First-principles data

DFT (PBEsol) gives IrCo5Al6 (space group #65) a mean density of states in a window of roughly ±0.4 eV centred on E_F of 0.454 states/eV per atom, a G_VRH of 117.7 GPa, an E_VRH of 295.5 GPa, a VRH Poisson's ratio of 0.256, an aggregate compressional wave velocity V_P of 6.824 km/s and a polycrystalline transverse sound velocity of 3.909 km/s.

DFT (PBEsol) predicts that Al substituting for Tl in PdTl2Br2Cl4 (space group I4/mmm) (1 in 8) has an average distance from the impurity site to the 12 nearest atoms of 3.322 Å and a per-atom volume change ΔV/V_0 of 8.785 %.

DFT (PBEsol) gives P substituting for O in CuBiO2 (space group Immm) (1 in 16) a substitution energy E_sub of 3.89 eV.

hybrid DFT (HSE06) predicts that a neutral Sb-on-Ga antisite (site 6 of 7) in Ga7AlAsSb7 (space group #160) (48-atom simulation cell) has a calculated highest occupied to lowest unoccupied eigenvalue gap of 0.000 eV.

PBEsol+D3(BJ) gives a N-on-O substitution in LiH2OCl (space group #51) (sublattice concentration 1/8) (remark: doubtful: it includes the strain energy of another functional's geometry) a substitution energy E_sub of 4.32 eV.

DFT (PBEsol) gives a neutral Au-on-Pd antisite in Ca4Pd2Au (space group #166) (28-atom simulation cell) a mean density of states in a window of roughly ±0.4 eV centred on E_F of 0.536 states/eV per atom.

WC gives Pt3Au (space group #47) (remark: doubtful: it includes the strain energy of another functional's geometry) a formation energy of 0.06 eV/atom.

DFT-LDA predicts that a neutral O-site vacancy (site 2 of 2) in NaCoNi2O6 (space group #12) (30-atom simulation cell) has a calculated widest band gap in the vicinity of the Fermi level of 0.509 eV and a calculated highest occupied to lowest unoccupied eigenvalue gap of 0.509 eV.

AM05 predicts that Ta4Nb2Si2C7P (space group P3m1) (far pair) has a mean density of states in a window of roughly ±0.4 eV centred on E_F of 0.426 states/eV per atom.

DFT (r2SCAN) predicts that CoRhAs2 (space group P21/m) has a cell volume per atom of 14.4 A^3/atom.

hybrid DFT (HSE06) predicts that a Ga-on-Be substitution in Be2Ge2P3As (space group #5) (sublattice concentration 1/8) has a calculated widest band gap in the vicinity of the Fermi level of 1.391 eV and a calculated highest occupied to lowest unoccupied eigenvalue gap of 0.000 eV.

hybrid DFT (HSE06) predicts that Cs3KNa2P3H3 (space group #146) has a calculated electronic band gap of 1.76 eV.

DFT (PBEsol) gives a (110)-oriented surface of iron tetranitride (FeN4) (space group #2) (t_film = 5.3 Å) a net magnetic moment μ of 0.00 μ_B/atom.

DFT (PBEsol) gives the Au6AgIn2(100) surface (space group #136) (t_film = 13.3 Å) a mean density of states in a window of roughly ±0.2 eV centred on E_F of 0.348 states/eV per atom.

r2SCAN+D3(BJ) gives an Al-on-Si substitution in InSiS3 (space group #162) (sublattice concentration 1/6) a net spin magnetization integrated over the cell of 0.998 μ_B and a maximum spin magnetic moment on a single atom of 0.142 μ_B.

DFT (PBEsol) predicts that ZrGe5N8 (space group #82) (remark: doubtful: the cell and its end members may not have kept one structure) has an enthalpy of mixing ΔH_mix from the I-43d end members Zr3N4 and Ge3N4 of 101.5 meV per atom.

DFT (r2SCAN) predicts that a Si-on-As substitution in a sheet of InAsS3 (sublattice concentration 1/4) has a substitution energy E_sub of -0.26 eV.

GAM predicts that a neutral Ga-site vacancy in Sc3Ga (space group #221) (32-atom supercell, Sc-rich conditions) (remark: doubtful: it includes the strain energy of another functional's geometry) has a formation energy E_f of 3.14 eV.

DFT (r2SCAN) gives an Al-on-B substitution (site 3 of 3) in Ti2B3 (space group #15) (sublattice concentration 1/30) a unit-cell parameter a of 3.255 Å, a cell parameter along the b axis of 19.17 Å, a c-axis length of 3.061 Å, an average distance from the impurity site to the 2 nearest atoms of 2.034 Å and a per-atom volume change ΔV/V_0 of 2.408 %.

optB88-vdW gives PdPtIn2 (space group #123) a mean density of states in a window of roughly ±0.4 eV centred on E_F of 0.386 states/eV per atom and an enthalpy of mixing ΔH_mix from the Pm-3m end members PdIn and PtIn of -7.046 meV per atom.

DFT (r2SCAN) gives PbSnSeTe (space group #25) a formation energy of -0.45 eV/atom.

DFT (PBEsol) gives a neutral Hf-on-Zr antisite in Hf3ZrSb2As2 (space group #156) (32-atom simulation cell) a mean density of states in a window of roughly ±0.4 eV centred on E_F of 0.279 states/eV per atom.

hybrid DFT (HSE06) predicts that Ca2TeCl2 (space group P-3m1) (remark: doubtful: it includes the strain energy of another functional's geometry) has a formation energy of -2.23 eV/atom.

DFT (r2SCAN) gives a (100)-oriented surface of calcium metaplumbate (CaPbO3) (space group #62) (t_film = 8.9 Å) an IP of 6.41 eV.